First-principles data

trigonal AlAsGa2N2 in P3m1, no. 156, Cd-for-Al substitution (3-fold site), substitution level 1/6 by DFT-PBEsol → substitutional energy 0.81 eV
monoclinic InScTe3 in Cc, no. 9, As-for-Te substitution (next to 1 In and 2 Sc), substitution level 1/18 by rev-vdW-DF2 → substitutional energy 1.27 eV
tetragonal Au2Nb2V in I4/mmm, no. 139, Mo-for-vanadium substitution, substitution level 1/5 by DFT-r2SCAN → substitutional energy -0.24 eV
orthorhombic Ge3Si in Pmc21, no. 26, Ga-for-Ge substitution (site 3 of 3), substitution level 1/24 by MS2 (remark: doubtful: it includes the strain energy of another functional's geometry) → substitutional energy 0.43 eV